First-principles data

Formula & Space group & System & Method & Remark & Integrated spin magnetization in the atom's Voronoi volume [electrons] \\
\hline
diamond cubic Si & Fd-3m & Nb on Si's site, charge -1, spin 1, about Td symmetry, nucleus: Si with 3 Si at 2.34 Å and 1 Nb at 2.50 Å, 2.5 Å from the atom with the most spin, mean of 4 alike & PBEsol on HSE06 geometries & - & 0.052 \\
4H-SiC & P63mc & interstitial Si, 4H polytype, charge -1, spin 1/2, about C1 symmetry, nucleus: Si with 4 C at 1.83 to 1.90 Å, 2.76 Å from the atom with the most spin & r2SCAN on HSE06 geometries & this charge is never the stable one & 0.013 \\